{"compound": "PdInSn", "space_group": "P3m1", "system": "(11-20)-oriented surface, film thickness 8.6 Å", "method": "DFT-PBE", "work function [eV]": 4.06}
{"compound": "HfTiN", "space_group": "Cmmm", "system": "(1 0 0)-oriented surface, film thickness 13.9 Å", "method": "DFT-PBE", "work function [eV]": 2.94}
{"compound": "CoNi2Si6", "space_group": "I4/mmm", "system": "(1 0 0)-oriented surface, film thickness 7.6 Å", "method": "DFT-PBEsol", "work function [eV]": 4.81}
{"compound": "TaGe2", "space_group": "P6_222", "system": "(0001)-oriented surface, film thickness 9.1 Å", "method": "DFT-PBE", "work function [eV]": 4.36}